crystal & space group & system & method & remark & result \\
\hline
NaLi2CrO4 & I-42m & - & HSE06 & - & net magnetic moment μ 0.12 Bohr magnetons per atom \\
trigonal MoNbW$_4$ & P3m1, no. 156 & - & HSE06 & doubtful: it includes the strain energy of another functional's geometry & E$_f$ -0.05 eV per atom \\
tetragonal PRu$_2$SiSr & I4mm, no. 107 & Cu at the Ru position (Cu$_{\mathrm{Ru}}$), 1/10 substitution & HSEsol & - & near-Fermi-level density of states (DOS, window half-width ≈ 0.4 eV) 0.249 states/eV per atom \\
monoclinic Ba$_2$SiTe$_4$ & P2$_1$/m, no. 11 & - & evGW0@r²SCAN & - & calculated maximum bandgap in the neighbourhood of the Fermi energy 2.322 eV; calculated E$_{gap}$ (HOMO-LUMO) 2.322 eV \\